Simulation summary

## stibnite Sb2S3, B dopant on a Sb site (3-fold site), 1 out of 24
r2SCAN+D3(BJ) results
substitution energy: 0.47 eV

## AlTe (C2/m), 2D sheet, N = 2 layers
LDA results
ionization potential: 5.19 eV

## Ti2VSn2S10 (C2/m)
rVV10 results
formation energy: -0.92 eV/atom

## Ti5Pt5Ge3Si2 (Cm), P substituting for Si (site 2 of 2), 1 in 6
HSE06 results
remark: doubtful
net spin moment of the cell: 1 μB
largest spin moment on one atom: 0.184 μB

## Bi4SnSiO10 (Cm)
TASK results
hole mass (harmonic mean over directions): 1.597 m_e

## MnPt5P (P4/mmm), neutral N interstitial, supercell size: 28 atoms
HSE06 results
density of states within about 0.4 eV of the Fermi level: 0.255 states/eV per atom
spin polarisation near the Fermi level: 0.14 %
net spin moment of the cell: 18.77 μB
largest spin moment on one atom: 4.444 μB

## UIrSi3 (I4mm)
HSE06 results
density of states within about 0.2 eV of the Fermi level: 0.333 states/eV per atom
spin polarisation near the Fermi level: 24.34 %
largest spin moment on one atom: 2.169 μB

## Ag3SiTe4 (Pmn2_1), neutral Te monovacancy (site 2 of 3), supercell size: 32 atoms
HSE06 results
density of states within about 0.4 eV of the Fermi level: 0.384 states/eV per atom